Relaxed structures from a DFT study of CH2CCH2 adsorbed on Ir(111) precovered with 6.2 CH3C per nm²

They can include metastable forms and reference structures, such as a clean host or a free molecule. Learned potentials proposed many of the starting structures, and made any amorphous part.

A slab (C23H34Ir150), relaxed in rev-vdW-DF2 with the first 100 atoms held:
207
Lattice="13.643 0 0 -6.8215 11.8152 0 0 0 27.5" pbc="T T F"
Ir 1.364 0.788 6
Ir 4.093 0.788 6
Ir 6.821 0.788 6
Ir 9.55 0.788 6
Ir 12.279 0.788 6
Ir 0 3.151 6
Ir 2.729 3.151 6
Ir 5.457 3.151 6
Ir 8.186 3.151 6
Ir 10.914 3.151 6
Ir -1.364 5.514 6
Ir 1.364 5.514 6
Ir 4.093 5.514 6
Ir 6.822 5.514 6
Ir 9.55 5.514 6
Ir -2.729 7.877 6
Ir 0 7.877 6
Ir 2.729 7.877 6
Ir 5.457 7.877 6
Ir 8.186 7.877 6
Ir -4.093 10.24 6
Ir -1.364 10.24 6
Ir 1.364 10.24 6
Ir 4.093 10.24 6
Ir 6.822 10.24 6
Ir 0 0 8.228
Ir 2.729 0 8.228
Ir 5.457 0 8.228
Ir 8.186 0 8.228
Ir 10.914 0 8.228
Ir -1.364 2.363 8.228
Ir 1.364 2.363 8.228
Ir 4.093 2.363 8.228
Ir 6.822 2.363 8.228
Ir 9.55 2.363 8.228
Ir -2.729 4.726 8.228
Ir 0 4.726 8.228
Ir 2.729 4.726 8.228
Ir 5.457 4.726 8.228
Ir 8.186 4.726 8.228
Ir -4.093 7.089 8.228
Ir -1.364 7.089 8.228
Ir 1.364 7.089 8.228
Ir 4.093 7.089 8.228
Ir 6.821 7.089 8.228
Ir -5.457 9.452 8.228
Ir -2.729 9.452 8.228
Ir 0 9.452 8.228
Ir 2.729 9.452 8.228
Ir 5.457 9.452 8.228
Ir 0 1.575 10.456
Ir 2.729 1.575 10.456
Ir 5.457 1.575 10.456
Ir 8.186 1.575 10.456
Ir 10.914 1.575 10.456
Ir -1.364 3.938 10.456
Ir 1.364 3.938 10.456
Ir 4.093 3.938 10.456
Ir 6.822 3.938 10.456
Ir 9.55 3.938 10.456
Ir -2.729 6.301 10.456
Ir 0 6.301 10.456
Ir 2.729 6.301 10.456
Ir 5.457 6.301 10.456
Ir 8.186 6.301 10.456
Ir -4.093 8.665 10.456
Ir -1.364 8.665 10.456
Ir 1.364 8.665 10.456
Ir 4.093 8.665 10.456
Ir 6.821 8.665 10.456
Ir -5.457 11.027 10.456
Ir -2.729 11.027 10.456
Ir 0 11.027 10.456
Ir 2.729 11.027 10.456
Ir 5.457 11.027 10.456
Ir 1.364 0.788 12.684
Ir 4.093 0.788 12.684
Ir 6.821 0.788 12.684
Ir 9.55 0.788 12.684
Ir 12.279 0.788 12.684
Ir 0 3.151 12.684
Ir 2.729 3.151 12.684
Ir 5.457 3.151 12.684
Ir 8.186 3.151 12.684
Ir 10.914 3.151 12.684
Ir -1.364 5.514 12.684
Ir 1.364 5.514 12.684
Ir 4.093 5.514 12.684
Ir 6.822 5.514 12.684
Ir 9.55 5.514 12.684
Ir -2.729 7.877 12.684
Ir 0 7.877 12.684
Ir 2.729 7.877 12.684
Ir 5.457 7.877 12.684
Ir 8.186 7.877 12.684
Ir -4.093 10.24 12.684
Ir -1.364 10.24 12.684
Ir 1.364 10.24 12.684
Ir 4.093 10.24 12.684
Ir 6.822 10.24 12.684
Ir 2.727 0.018 14.862
Ir 8.196 0.008 14.913
Ir 10.906 0.007 14.91
Ir -1.359 2.368 14.873
Ir 1.366 2.374 14.915
Ir 4.099 2.368 14.912
Ir 6.818 2.365 14.874
Ir 9.552 2.353 14.912
Ir 0.006 4.72 14.916
Ir 2.729 4.731 14.907
Ir 5.459 4.718 14.917
Ir 8.187 4.725 14.907
Ir 10.91 4.726 14.906
Ir -4.094 7.098 14.914
Ir -1.35 7.081 14.864
Ir 1.37 7.097 14.913
Ir 4.088 7.092 14.914
Ir 6.802 7.079 14.867
Ir -5.449 9.445 14.914
Ir -2.738 9.446 14.915
Ir -0.004 9.455 14.903
Ir 2.727 9.451 14.873
Ir 5.459 9.455 14.907
Ir -1.363 11.812 14.905
Ir 6.818 11.81 14.906
Ir 2.725 1.53 17.104
Ir -0.001 1.599 17.134
Ir 5.478 1.589 17.132
Ir -1.343 3.923 17.134
Ir 4.091 3.926 17.146
Ir 6.808 3.912 17.143
Ir -0.037 6.32 17.109
Ir 2.711 6.316 17.129
Ir 5.462 6.305 17.128
Ir -4.096 8.66 17.07
Ir 1.388 8.68 17.131
Ir 4.065 8.668 17.14
Ir 8.21 1.566 17.239
Ir 10.908 1.573 17.244
Ir 1.366 3.941 17.199
Ir 9.549 4.012 17.156
Ir -0.067 10.991 17.154
Ir 5.52 10.992 17.154
Ir 2.732 11.056 17.24
Ir -2.745 6.297 17.261
Ir 8.181 6.298 17.267
Ir -1.369 8.675 17.261
Ir 6.812 8.665 17.264
Ir -5.47 11.016 17.261
Ir -2.726 11.017 17.264
C 2.722 0.062 18.503
C -1.293 2.401 18.456
C 6.779 2.379 18.46
C 9.538 5.474 18.545
C 6.74 7.042 18.506
C -1.309 7.05 18.5
C 2.725 9.406 18.459
C -1.333 10.262 18.546
C 6.775 10.255 18.546
C 9.562 0.798 18.558
C 2.445 4.539 18.836
C 3.604 3.785 19.244
C 2.386 5.935 19.216
H 3.471 2.731 19.491
H 1.409 6.335 19.495
C 6.706 2.413 19.948
C -1.132 2.493 19.936
H 4.302 4.316 19.908
H 3.205 6.276 19.869
C 2.72 9.318 19.947
C 2.713 0.21 19.984
C 9.593 0.811 20.043
C 9.536 5.368 20.029
C 6.576 6.948 19.983
C -1.179 6.969 19.981
C -1.241 10.311 20.03
C 6.683 10.301 20.029
H -0.197 3.03 20.172
H 3.625 0.725 20.33
H 1.841 0.803 20.307
H 5.791 2.919 20.288
H -1.104 5.917 20.303
H 6.53 5.891 20.295
H 5.638 7.438 20.296
H -0.273 7.497 20.322
H 2.711 8.269 20.28
H 10.497 0.302 20.416
H 6.707 1.391 20.363
H 12.557 1.492 20.396
H 9.604 1.845 20.423
H 7.572 2.947 20.372
H 11.669 3.038 20.395
H 8.642 4.825 20.376
H 10.428 4.826 20.382
H -0.325 9.809 20.38
H 1.832 9.819 20.366
H 3.613 9.805 20.373
H 5.765 9.799 20.375
H 6.662 11.343 20.387
H -1.217 11.354 20.384
H 8.713 0.3 20.465
H 9.533 6.365 20.5
H -2.047 7.426 20.486
H 7.413 7.43 20.517
H -2.105 9.811 20.5
H 7.544 9.796 20.499
H -4.151 11.044 20.485

A slab (C23H34Ir150), relaxed in rev-vdW-DF2 with the first 100 atoms held:
207
Lattice="13.643 0 0 -6.8215 11.8152 0 0 0 27.5" pbc="T T F"
Ir 1.364 0.788 6
Ir 4.093 0.788 6
Ir 6.821 0.788 6
Ir 9.55 0.788 6
Ir 12.279 0.788 6
Ir 0 3.151 6
Ir 2.729 3.151 6
Ir 5.457 3.151 6
Ir 8.186 3.151 6
Ir 10.914 3.151 6
Ir -1.364 5.514 6
Ir 1.364 5.514 6
Ir 4.093 5.514 6
Ir 6.822 5.514 6
Ir 9.55 5.514 6
Ir -2.729 7.877 6
Ir 0 7.877 6
Ir 2.729 7.877 6
Ir 5.457 7.877 6
Ir 8.186 7.877 6
Ir -4.093 10.24 6
Ir -1.364 10.24 6
Ir 1.364 10.24 6
Ir 4.093 10.24 6
Ir 6.822 10.24 6
Ir 0 0 8.228
Ir 2.729 0 8.228
Ir 5.457 0 8.228
Ir 8.186 0 8.228
Ir 10.914 0 8.228
Ir -1.364 2.363 8.228
Ir 1.364 2.363 8.228
Ir 4.093 2.363 8.228
Ir 6.822 2.363 8.228
Ir 9.55 2.363 8.228
Ir -2.729 4.726 8.228
Ir 0 4.726 8.228
Ir 2.729 4.726 8.228
Ir 5.457 4.726 8.228
Ir 8.186 4.726 8.228
Ir -4.093 7.089 8.228
Ir -1.364 7.089 8.228
Ir 1.364 7.089 8.228
Ir 4.093 7.089 8.228
Ir 6.821 7.089 8.228
Ir -5.457 9.452 8.228
Ir -2.729 9.452 8.228
Ir 0 9.452 8.228
Ir 2.729 9.452 8.228
Ir 5.457 9.452 8.228
Ir 0 1.575 10.456
Ir 2.729 1.575 10.456
Ir 5.457 1.575 10.456
Ir 8.186 1.575 10.456
Ir 10.914 1.575 10.456
Ir -1.364 3.938 10.456
Ir 1.364 3.938 10.456
Ir 4.093 3.938 10.456
Ir 6.822 3.938 10.456
Ir 9.55 3.938 10.456
Ir -2.729 6.301 10.456
Ir 0 6.301 10.456
Ir 2.729 6.301 10.456
Ir 5.457 6.301 10.456
Ir 8.186 6.301 10.456
Ir -4.093 8.665 10.456
Ir -1.364 8.665 10.456
Ir 1.364 8.665 10.456
Ir 4.093 8.665 10.456
Ir 6.821 8.665 10.456
Ir -5.457 11.027 10.456
Ir -2.729 11.027 10.456
Ir 0 11.027 10.456
Ir 2.729 11.027 10.456
Ir 5.457 11.027 10.456
Ir 1.364 0.788 12.684
Ir 4.093 0.788 12.684
Ir 6.821 0.788 12.684
Ir 9.55 0.788 12.684
Ir 12.279 0.788 12.684
Ir 0 3.151 12.684
Ir 2.729 3.151 12.684
Ir 5.457 3.151 12.684
Ir 8.186 3.151 12.684
Ir 10.914 3.151 12.684
Ir -1.364 5.514 12.684
Ir 1.364 5.514 12.684
Ir 4.093 5.514 12.684
Ir 6.822 5.514 12.684
Ir 9.55 5.514 12.684
Ir -2.729 7.877 12.684
Ir 0 7.877 12.684
Ir 2.729 7.877 12.684
Ir 5.457 7.877 12.684
Ir 8.186 7.877 12.684
Ir -4.093 10.24 12.684
Ir -1.364 10.24 12.684
Ir 1.364 10.24 12.684
Ir 4.093 10.24 12.684
Ir 6.822 10.24 12.684
Ir 2.723 0.009 14.892
Ir 8.192 0.003 14.907
Ir 10.918 0.003 14.915
Ir -1.347 2.365 14.893
Ir 1.369 2.362 14.926
Ir 4.093 2.374 14.905
Ir 6.819 2.365 14.875
Ir 9.545 2.353 14.888
Ir -2.736 4.741 14.897
Ir -0.002 4.719 14.924
Ir 2.727 4.739 14.891
Ir 5.455 4.71 14.925
Ir 8.19 4.722 14.915
Ir -4.089 7.082 14.909
Ir -1.352 7.082 14.872
Ir 1.368 7.099 14.911
Ir 4.09 7.093 14.913
Ir 6.812 7.089 14.867
Ir -5.455 9.448 14.91
Ir -2.735 9.439 14.915
Ir 2.73 9.45 14.868
Ir -0.002 9.452 14.903
Ir 5.46 9.455 14.89
Ir -1.354 11.808 14.895
Ir 6.808 11.806 14.869
Ir 2.793 1.549 17.057
Ir 5.437 1.571 17.148
Ir 6.808 3.902 17.146
Ir -0.024 6.341 17.116
Ir 2.705 6.314 17.101
Ir 5.447 6.285 17.14
Ir 6.78 8.627 17.14
Ir -4.128 8.716 17.149
Ir 1.404 8.68 17.143
Ir 4.102 8.691 17.132
Ir -0.074 11 17.113
Ir 5.517 11.024 17.122
Ir 8.196 1.56 17.229
Ir 10.844 1.598 17.15
Ir -1.344 3.873 17.152
Ir 4.08 3.939 17.199
Ir 9.604 3.991 17.16
Ir 8.196 6.29 17.248
Ir 2.732 11.053 17.243
Ir -0.002 1.577 17.265
Ir 1.357 3.923 17.317
Ir -2.74 6.309 17.256
Ir -1.343 8.67 17.276
Ir -5.442 11.039 17.259
Ir -2.736 11.029 17.363
C 9.59 0.821 18.527
C 6.772 2.354 18.453
C -0.08 3.16 18.545
C 9.545 5.468 18.534
C -1.304 7.05 18.506
C 6.749 7.094 18.456
C 2.757 9.405 18.46
C 6.767 11.781 18.509
C -4.17 10.151 18.553
C -1.244 10.261 18.555
C 2.604 4.465 18.852
C 2.582 5.888 19.181
C 3.64 3.616 19.327
H 3.466 2.545 19.472
H 1.628 6.258 19.574
H 3.446 6.237 19.768
C 6.757 2.368 19.943
C 6.604 7.122 19.94
C 2.84 9.312 19.946
C 9.696 0.881 20.009
C -0.133 3.227 20.032
H 4.355 4.071 20.025
C 9.532 5.347 20.017
C -1.186 7.003 19.989
C -4.246 9.955 20.027
C -1.017 10.385 20.023
C 6.645 11.714 19.99
H 5.703 7.693 20.22
H 12.611 0.501 20.33
H 6.792 1.342 20.341
H 5.852 2.851 20.335
H 7.633 2.911 20.333
H -1.169 5.962 20.348
H 6.504 6.098 20.341
H -0.26 7.503 20.32
H 2.766 8.266 20.28
H -5.258 9.624 20.304
H 3.802 9.72 20.303
H 0.032 10.147 20.258
H 6.482 10.674 20.319
H 10.586 0.331 20.353
H 9.783 1.926 20.351
H -1.087 2.823 20.409
H -0.04 4.271 20.372
H 8.614 4.838 20.353
H 10.399 4.761 20.367
H 7.479 7.593 20.419
H -3.545 9.173 20.355
H 2.031 9.884 20.431
H -1.223 11.416 20.351
H 0.728 0.286 20.489
H 8.816 0.429 20.497
H 0.696 2.657 20.483
H 9.564 6.338 20.5
H -2.039 7.506 20.476
H -1.649 9.71 20.616
H -4.019 10.883 20.58

A slab (C23H34Ir150), relaxed in rev-vdW-DF2 with the first 100 atoms held:
207
Lattice="13.643 0 0 -6.8215 11.8152 0 0 0 27.5" pbc="T T F"
Ir 1.364 0.788 6
Ir 4.093 0.788 6
Ir 6.821 0.788 6
Ir 9.55 0.788 6
Ir 12.279 0.788 6
Ir 0 3.151 6
Ir 2.729 3.151 6
Ir 5.457 3.151 6
Ir 8.186 3.151 6
Ir 10.914 3.151 6
Ir -1.364 5.514 6
Ir 1.364 5.514 6
Ir 4.093 5.514 6
Ir 6.822 5.514 6
Ir 9.55 5.514 6
Ir -2.729 7.877 6
Ir 0 7.877 6
Ir 2.729 7.877 6
Ir 5.457 7.877 6
Ir 8.186 7.877 6
Ir -4.093 10.24 6
Ir -1.364 10.24 6
Ir 1.364 10.24 6
Ir 4.093 10.24 6
Ir 6.822 10.24 6
Ir 0 0 8.228
Ir 2.729 0 8.228
Ir 5.457 0 8.228
Ir 8.186 0 8.228
Ir 10.914 0 8.228
Ir -1.364 2.363 8.228
Ir 1.364 2.363 8.228
Ir 4.093 2.363 8.228
Ir 6.822 2.363 8.228
Ir 9.55 2.363 8.228
Ir -2.729 4.726 8.228
Ir 0 4.726 8.228
Ir 2.729 4.726 8.228
Ir 5.457 4.726 8.228
Ir 8.186 4.726 8.228
Ir -4.093 7.089 8.228
Ir -1.364 7.089 8.228
Ir 1.364 7.089 8.228
Ir 4.093 7.089 8.228
Ir 6.821 7.089 8.228
Ir -5.457 9.452 8.228
Ir -2.729 9.452 8.228
Ir 0 9.452 8.228
Ir 2.729 9.452 8.228
Ir 5.457 9.452 8.228
Ir 0 1.575 10.456
Ir 2.729 1.575 10.456
Ir 5.457 1.575 10.456
Ir 8.186 1.575 10.456
Ir 10.914 1.575 10.456
Ir -1.364 3.938 10.456
Ir 1.364 3.938 10.456
Ir 4.093 3.938 10.456
Ir 6.822 3.938 10.456
Ir 9.55 3.938 10.456
Ir -2.729 6.301 10.456
Ir 0 6.301 10.456
Ir 2.729 6.301 10.456
Ir 5.457 6.301 10.456
Ir 8.186 6.301 10.456
Ir -4.093 8.665 10.456
Ir -1.364 8.665 10.456
Ir 1.364 8.665 10.456
Ir 4.093 8.665 10.456
Ir 6.821 8.665 10.456
Ir -5.457 11.027 10.456
Ir -2.729 11.027 10.456
Ir 0 11.027 10.456
Ir 2.729 11.027 10.456
Ir 5.457 11.027 10.456
Ir 1.364 0.788 12.684
Ir 4.093 0.788 12.684
Ir 6.821 0.788 12.684
Ir 9.55 0.788 12.684
Ir 12.279 0.788 12.684
Ir 0 3.151 12.684
Ir 2.729 3.151 12.684
Ir 5.457 3.151 12.684
Ir 8.186 3.151 12.684
Ir 10.914 3.151 12.684
Ir -1.364 5.514 12.684
Ir 1.364 5.514 12.684
Ir 4.093 5.514 12.684
Ir 6.822 5.514 12.684
Ir 9.55 5.514 12.684
Ir -2.729 7.877 12.684
Ir 0 7.877 12.684
Ir 2.729 7.877 12.684
Ir 5.457 7.877 12.684
Ir 8.186 7.877 12.684
Ir -4.093 10.24 12.684
Ir -1.364 10.24 12.684
Ir 1.364 10.24 12.684
Ir 4.093 10.24 12.684
Ir 6.822 10.24 12.684
Ir 0.002 0.001 14.915
Ir 5.455 0.004 14.912
Ir -1.368 2.369 14.916
Ir 1.372 2.358 14.86
Ir 4.099 2.37 14.915
Ir 6.818 2.362 14.937
Ir 9.533 2.373 14.886
Ir -2.716 4.72 14.87
Ir -0.006 4.724 14.915
Ir 2.73 4.723 14.914
Ir 5.444 4.721 14.873
Ir 8.186 4.732 14.917
Ir -1.38 7.095 14.88
Ir 1.372 7.088 14.893
Ir 4.104 7.097 14.909
Ir 6.823 7.09 14.919
Ir 9.543 7.085 14.914
Ir 5.458 9.441 14.907
Ir -5.457 9.471 14.871
Ir -2.726 9.457 14.921
Ir 0.013 9.475 14.893
Ir 2.725 9.454 14.881
Ir -4.088 11.809 14.909
Ir 1.358 11.796 14.897
Ir 4.095 11.809 14.896
Ir 2.673 1.598 17.105
Ir -1.422 3.971 17.126
Ir 4.152 3.964 17.12
Ir 8.186 6.303 17.069
Ir -1.357 8.612 17.134
Ir 1.337 8.667 17.134
Ir -5.429 10.979 17.118
Ir -0.005 11.018 17.104
Ir 2.704 11.053 17.147
Ir 10.927 1.532 17.163
Ir 5.407 1.573 17.163
Ir 8.222 1.584 17.165
Ir 0.045 6.305 17.162
Ir 2.68 6.264 17.159
Ir 4.107 8.661 17.229
Ir -2.735 11.062 17.191
Ir 5.468 11.088 17.163
Ir -0.024 1.584 17.26
Ir 6.846 3.937 17.274
Ir 9.534 3.933 17.25
Ir 1.349 3.952 17.26
Ir -2.733 6.317 17.251
Ir 5.452 6.327 17.253
Ir -4.071 8.65 17.257
Ir 6.809 8.67 17.253
C 2.657 9.486 18.426
C 12.22 0.773 18.513
C 1.406 2.334 18.501
C 8.199 3.073 18.538
C -2.684 4.704 18.505
C 5.412 4.706 18.511
C 1.35 5.569 18.514
C -2.655 7.913 18.526
C -5.439 9.516 18.502
C 5.451 7.896 18.561
C -1.708 11.706 18.836
C -0.491 10.993 19.188
C 4.97 1.251 19.268
H 3.972 1.642 19.468
H -0.601 9.948 19.494
H 0.214 11.557 19.819
C 2.572 9.525 19.915
C 12.096 0.735 19.997
H 5.739 1.616 19.96
C 1.498 2.274 19.986
C 8.263 2.958 20.02
C -2.572 4.665 19.987
C 5.295 4.659 19.994
C 1.324 5.687 19.998
C 5.458 7.918 20.046
C -2.528 7.99 20.006
C -5.4 9.698 19.979
H 1.659 10.04 20.246
H 11.136 0.276 20.286
H 1.576 1.228 20.329
H 9.177 2.421 20.321
H 2.382 2.826 20.348
H 11.111 3.625 20.348
H -1.656 5.181 20.315
H 4.399 5.207 20.326
H 1.213 6.744 20.295
H -1.59 7.515 20.338
H 2.561 8.504 20.331
H -2.516 9.041 20.337
H 3.438 10.056 20.343
H 7.347 10.237 20.326
H -4.512 10.29 20.258
H 12.13 1.753 20.422
H 7.403 2.396 20.416
H 5.211 3.622 20.353
H 0.48 5.12 20.424
H 2.252 5.296 20.448
H 6.354 7.41 20.441
H 5.461 8.955 20.419
H 12.915 0.154 20.454
H 0.607 2.726 20.454
H 8.265 3.951 20.5
H 6.175 5.116 20.479
H 10.21 5.16 20.468
H 4.569 7.413 20.455
H -3.37 7.485 20.509
H 8.287 8.731 20.508

A slab (C23H34Ir150), relaxed in rev-vdW-DF2 with the first 100 atoms held:
207
Lattice="13.643 0 0 -6.8215 11.8152 0 0 0 27.5" pbc="T T F"
Ir 1.364 0.788 6
Ir 4.093 0.788 6
Ir 6.821 0.788 6
Ir 9.55 0.788 6
Ir 12.279 0.788 6
Ir 0 3.151 6
Ir 2.729 3.151 6
Ir 5.457 3.151 6
Ir 8.186 3.151 6
Ir 10.914 3.151 6
Ir -1.364 5.514 6
Ir 1.364 5.514 6
Ir 4.093 5.514 6
Ir 6.822 5.514 6
Ir 9.55 5.514 6
Ir -2.729 7.877 6
Ir 0 7.877 6
Ir 2.729 7.877 6
Ir 5.457 7.877 6
Ir 8.186 7.877 6
Ir -4.093 10.24 6
Ir -1.364 10.24 6
Ir 1.364 10.24 6
Ir 4.093 10.24 6
Ir 6.822 10.24 6
Ir 0 0 8.228
Ir 2.729 0 8.228
Ir 5.457 0 8.228
Ir 8.186 0 8.228
Ir 10.914 0 8.228
Ir -1.364 2.363 8.228
Ir 1.364 2.363 8.228
Ir 4.093 2.363 8.228
Ir 6.822 2.363 8.228
Ir 9.55 2.363 8.228
Ir -2.729 4.726 8.228
Ir 0 4.726 8.228
Ir 2.729 4.726 8.228
Ir 5.457 4.726 8.228
Ir 8.186 4.726 8.228
Ir -4.093 7.089 8.228
Ir -1.364 7.089 8.228
Ir 1.364 7.089 8.228
Ir 4.093 7.089 8.228
Ir 6.821 7.089 8.228
Ir -5.457 9.452 8.228
Ir -2.729 9.452 8.228
Ir 0 9.452 8.228
Ir 2.729 9.452 8.228
Ir 5.457 9.452 8.228
Ir 0 1.575 10.456
Ir 2.729 1.575 10.456
Ir 5.457 1.575 10.456
Ir 8.186 1.575 10.456
Ir 10.914 1.575 10.456
Ir -1.364 3.938 10.456
Ir 1.364 3.938 10.456
Ir 4.093 3.938 10.456
Ir 6.822 3.938 10.456
Ir 9.55 3.938 10.456
Ir -2.729 6.301 10.456
Ir 0 6.301 10.456
Ir 2.729 6.301 10.456
Ir 5.457 6.301 10.456
Ir 8.186 6.301 10.456
Ir -4.093 8.665 10.456
Ir -1.364 8.665 10.456
Ir 1.364 8.665 10.456
Ir 4.093 8.665 10.456
Ir 6.821 8.665 10.456
Ir -5.457 11.027 10.456
Ir -2.729 11.027 10.456
Ir 0 11.027 10.456
Ir 2.729 11.027 10.456
Ir 5.457 11.027 10.456
Ir 1.364 0.788 12.684
Ir 4.093 0.788 12.684
Ir 6.821 0.788 12.684
Ir 9.55 0.788 12.684
Ir 12.279 0.788 12.684
Ir 0 3.151 12.684
Ir 2.729 3.151 12.684
Ir 5.457 3.151 12.684
Ir 8.186 3.151 12.684
Ir 10.914 3.151 12.684
Ir -1.364 5.514 12.684
Ir 1.364 5.514 12.684
Ir 4.093 5.514 12.684
Ir 6.822 5.514 12.684
Ir 9.55 5.514 12.684
Ir -2.729 7.877 12.684
Ir 0 7.877 12.684
Ir 2.729 7.877 12.684
Ir 5.457 7.877 12.684
Ir 8.186 7.877 12.684
Ir -4.093 10.24 12.684
Ir -1.364 10.24 12.684
Ir 1.364 10.24 12.684
Ir 4.093 10.24 12.684
Ir 6.822 10.24 12.684
Ir 2.731 0.002 14.865
Ir 5.457 0 14.893
Ir 10.913 0.007 14.875
Ir -1.359 2.365 14.915
Ir 1.36 2.369 14.911
Ir 4.095 2.372 14.918
Ir 6.823 2.36 14.867
Ir 9.548 2.366 14.889
Ir 0.004 4.728 14.925
Ir 2.732 4.735 14.891
Ir 5.453 4.714 14.932
Ir 8.184 4.722 14.903
Ir 10.901 4.718 14.867
Ir -4.094 7.09 14.908
Ir -1.356 7.077 14.904
Ir 1.362 7.109 14.924
Ir 4.088 7.087 14.889
Ir 6.816 7.085 14.871
Ir -2.739 9.443 14.904
Ir 0.003 9.466 14.869
Ir 2.736 9.455 14.88
Ir 5.457 9.464 14.929
Ir 8.175 9.456 14.909
Ir 1.378 11.792 14.93
Ir 6.825 11.805 14.918
Ir 2.748 1.539 17.111
Ir 10.886 1.548 17.115
Ir 5.477 1.556 17.137
Ir 8.211 1.566 17.136
Ir 9.58 3.953 17.115
Ir 0.024 6.311 17.066
Ir 2.712 6.325 17.098
Ir 5.44 6.301 17.131
Ir 8.142 6.285 17.144
Ir -4.043 8.621 17.148
Ir 4.062 8.635 17.119
Ir -2.729 11.048 17.128
Ir -0.031 11.012 17.12
Ir 0.001 1.648 17.17
Ir 4.094 3.93 17.185
Ir 6.84 3.932 17.155
Ir -5.46 11.009 17.244
Ir -1.352 3.945 17.279
Ir 1.38 3.927 17.316
Ir -2.737 6.3 17.268
Ir -1.393 8.646 17.255
Ir 1.338 8.655 17.278
Ir 6.819 8.682 17.255
Ir 2.748 11.041 17.316
Ir 5.508 11.055 17.28
C 6.847 2.333 18.411
C 2.799 0.023 18.452
C 10.964 0.129 18.521
C 10.845 4.679 18.512
C 6.791 7.011 18.454
C -2.796 7.887 18.546
C 2.81 9.355 18.501
C -0.071 9.536 18.496
C -0.01 3.119 18.561
C 6.847 10.235 18.574
C 2.639 4.482 18.85
C 2.565 5.902 19.174
C 3.721 3.684 19.325
H 3.583 2.62 19.518
H 1.585 6.245 19.535
H 3.399 6.282 19.784
C 2.955 0.082 19.934
C 6.92 2.28 19.902
C 6.751 6.838 19.936
C 10.95 0.384 19.99
C 0.076 3.105 20.048
H 4.442 4.186 19.985
C 10.676 4.581 19.988
C -2.905 7.922 20.028
C 2.973 9.175 19.978
C -0.148 9.751 19.969
C 6.894 10.233 20.06
H 3.922 0.546 20.195
H 11.762 1.079 20.249
H 6.962 1.232 20.243
H 6.78 5.764 20.187
H 4.041 9.106 20.238
H -1.137 10.16 20.226
H 9.991 0.845 20.282
H 7.827 2.799 20.258
H 10.633 3.522 20.294
H 9.734 5.062 20.297
H 2.492 8.241 20.303
H 0.605 10.483 20.297
H 2.147 0.669 20.403
H 0.97 2.55 20.377
H 6.044 2.76 20.367
H 0.157 4.134 20.439
H 5.825 7.266 20.358
H 7.609 7.331 20.422
H -3.809 7.385 20.356
H -2.974 8.959 20.394
H 7.797 9.712 20.418
H -3.885 10.887 20.374
H -0.809 2.64 20.507
H -2.134 5.064 20.526
H -2.032 7.448 20.508
H 0.003 8.813 20.532
H 6.02 9.713 20.485
H 6.907 11.261 20.456
H 2.533 9.999 20.556
H 4.274 11.288 20.586
